## ZnIn2TiO6 (R3), -4.5% uniaxial strain along [0001]
PBEsol results
strain energy per atom: 11.21 meV per atom
σ_uniaxial (tensile > 0): -6.964 GPa